Computed values

Calculations on the Mo_Si defect in 4H-CSi (4H polytype, quasi-cubic (k) Si site, charge +2, no free-carrier scattering, 1e20 defects/cm³, averaged over directions) with r2SCAN + T-matrix and Boltzmann transport (remark: this method missed its lab check on dopants that give free carriers; the defect's scattering is probably a little low) yield a κph at T = 200 K of 268 W/mK, a κph at T = 400 K of 124 W/mK and a κph at T = 600 K of 86.2 W/mK.
Calculations on the Ta_Ga defect in GaN (charge +2, no free-carrier scattering, 1e20 defects/cm³, averaged over directions) with PBEsol (partly with r2SCAN force constants) + T-matrix and Boltzmann transport (remark: the same calculation in r2SCAN missed its lab check on dopants that give free carriers; the defect's scattering is probably a little low; from a small supercell, whose images affect the defect strongly) yield a κph at T = 200 K of 134 W/mK, a κph at T = 400 K of 76.3 W/mK and a κph at T = 600 K of 55.8 W/mK.